Calculated properties

We ran HSE06 on r2SCAN geometries on an H atom (of a hydroxyl; nearest O at 0.981 and 1.74 Å; its O has Zn at 1.97 Å (which has 4 O), In at 2.19 Å (5 O), In at 2.43 Å (4 O)) at interstitial H (charge -1; as a hydroxyl; nearest metals Zn at 2.4 Å, In at 2.5 Å, In at 2.5 Å, In at 2.6 Å and Ga at 2.9 Å) in low-density amorphous InGaZnO4 (5.53 g/cm³) (remark: such values missed their lab check, which had only other elements; a learned potential made the glass; it may ionize in a larger cell; metals trap two of the electrons, and in HSE06 such forms are almost never as stable as charge +1) and found that its nuclear quadrupole coupling constant C_Q of ²H is 0.242 MHz and its asymmetry parameter of the nuclear quadrupole interaction is 0.09.